InGa2P2Sb (Imm2), -2.25% uniaxial strain along [010] | PET-OMAD-S (machine-learned potential) | lowest optical phonon at the zone centre (negative if imaginary): 49.61 cm⁻¹